Simulation summary

Q: What does r2SCAN give for the (110) surface of FeCo2Pt (space group Pmmm) (8.4 Å film)?
A: The density of states within about 0.2 eV of the Fermi energy is 0.806 states/eV per atom, the near-EF spin polarization is -65.01 % and the highest spin moment of any atom is 3.119 μ_B.

Task: estimate the MACE-MPA-0 (machine-learned potential) result for FeGe2 (space group I4/mcm) (remark: not the ground state).
Answer: V/N 15 A^3/atom

Task: estimate the PBE result for a (100)-oriented surface of WAlBi (space group I4mm, No. 107) (film 3.5 angstroms in thickness).
Answer: density of states within about 0.2 eV of the Fermi energy 1.258 states/eV per atom

Q: What does PBE give for N_O (site 2 of 4) in Ag2InGaO4 (space group P-6m2, No. 187) (x_N = 4.17%)?
A: The theoretical HOMO-LUMO gap is 0.000 eV.